[RPBE on rescaled rev-vdW-DF2 geometries] P in place of one Ti atom 1.1 Å below the Si/Ti-terminated Ti5Si3(0001) surface, P relaxes off the site (remark: the same calculation in rev-vdW-DF2 missed its lab check on pure metals; not fully relaxed): substitution energy (P taken from gaseous PH3 minus 3/2 H2, Ti returned to solid Ti) = 1.82 eV, segregation energy (from the like site 3.8 Å deep, negative if this site is favored) = -0.29 eV
[rev-vdW-DF2] one Mg atom replacing one Al atom 5.4 Å under the Al-terminated (110) face of Al3Ti (remark: this method missed its lab check on pure metals): substitution energy (Mg taken from solid Mg, Al returned to solid Al) = 1.10 eV
[RPBE on rescaled rev-vdW-DF2 geometries] single B_Co defect in the first atomic layer of CoSi2(110) (Co/Si termination) (remark: the same calculation in rev-vdW-DF2 missed its lab check on pure metals): substitution energy (B taken from gaseous BH3 minus 3/2 H2, Co returned to ferromagnetic solid Co) = 0.64 eV, segregation energy (from the like site 3.8 Å deep, negative if this site is favored) = -0.18 eV
[BEEF-vdW on rescaled rev-vdW-DF2 geometries] F_Al in the topmost plane of θ-CuAl2(001) (Al termination), F relaxes off the site (remark: the same calculation in rev-vdW-DF2 missed its lab check on pure metals; metastable, as the impurity lies lower away from the site): substitution energy (F taken from gaseous HF minus ½ H2, Al returned to solid Al) = -1.45 eV, segregation energy (from the like site 4.7 Å deep, negative if this site is favored) = -1.77 eV
[r2SCAN+rVV10 on rescaled rev-vdW-DF2 geometries] substitutional In atom in the top layer of W(110) (remark: the same calculation in rev-vdW-DF2 missed its lab check on pure metals): substitution energy (In taken from gaseous InH3 minus 3/2 H2, W returned to solid W) = -3.00 eV, segregation energy (from the like site 4.4 Å deep, negative if this site is favored) = -2.83 eV
[RPBE on rescaled rev-vdW-DF2 geometries] substitutional As at a lattice site 0.7 Å below the stepped Ir(211) surface, As relaxes off the site (remark: the same calculation in rev-vdW-DF2 missed its lab check on pure metals; metastable, as the impurity lies lower away from the site): substitution energy (As taken from gaseous AsH3 minus 3/2 H2, Ir returned to solid Ir) = -0.67 eV, segregation energy (from the like site 4.6 Å deep, negative if this site is favored) = -1.89 eV
[rev-vdW-DF2] substitutional N atom in the top layer of Pt(111), N relaxes off the site (remark: this method missed its lab check on pure metals; metastable, as a structure with a displaced host atom lies lower): substitution energy (N taken from gaseous NH3 minus 3/2 H2, Pt returned to solid Pt) = 2.39 eV, segregation energy (from the like site 4.6 Å deep, negative if this site is favored) = -0.92 eV
[RPBE on rescaled rev-vdW-DF2 geometries] F_Ni in NiAl(110) (Al/Ni-terminated, site depth 0.2 Å), F relaxes off the site (remark: the same calculation in rev-vdW-DF2 missed its lab check on pure metals): substitution energy (F taken from gaseous HF minus ½ H2, Ni returned to ferromagnetic solid Ni) = -0.18 eV, segregation energy (from the like site 4.2 Å deep, negative if this site is favored) = -2.26 eV